First-principles data

Crystal  Space group  Case  Method  Remark  Result
Al  Fm-3m  slip by 1/6[11-2] on (111)  r²SCAN  not checked against measurements  γ_usf with in-plane atomic positions held fixed and relaxation along the plane normal 218 mJ/m²; fractional slip displacement at the energy maximum, relaxed only along the plane normal 0.62; τ_max (relaxed only along the normal) 3.46 GPa; generalized stacking fault energy (GSFE) at the end of the slip path, relaxed only normal to the fault plane 157 mJ/m²
BuPO3H2 adsorbed on hydroxylated monoclinic HfO2(-111), with 2.3 terminal OH and 2.3 bridging OH per nm²  -  coverage 0.76 per nm², reacted: split into C4H10PO3 (on Hf) and H (on O), 1 O-H bond opened  ωB97M-V//r²SCAN+rVV10  not checked against measurements; other products may be lower  reactive chemisorption energy, gas-phase reference (negative = exothermic) -3.67 eV
CH3CHCH2 adsorbed on Rh(111) already carrying 9.9 CO adsorbates per square nanometre  -  periodic surface cell of 1.01 square nanometres  rev-vdW-DF2  -  Bader charge on the adsorbate (net) 0.26 e; change in work function due to adsorption -0.40 eV; top harmonic vibrational frequency of the adsorbed species 3207 cm-1
Y3Pd4  R-3  r2SCAN structure  r²SCAN with spin–orbit coupling  -  ballistic conductance per unit area across the (0001) plane 0.316 ×10¹⁵ S/m²; ballistic conductance per unit area across the (10-10) plane 0.281 ×10¹⁵ S/m²; ballistic conductance per unit area across the (11-20) plane 0.282 ×10¹⁵ S/m²; ballistic conductance per unit area across the (10-11) plane 0.306 ×10¹⁵ S/m²